First-principles data

A Mg substitutional on In next to a Be substitutional on In in InP (charge 0, Cs symmetry, local vibrational mode: the 11th highest of 11 found about its light atoms, in a phonon gap) was studied in r2SCAN meta-GGA (remark: the defect has a further local mode, which wasn't calculated; further local modes may be missing), where its tilt of the defect Mg atom's oscillation direction away from ⟨110⟩ equals 3 degrees.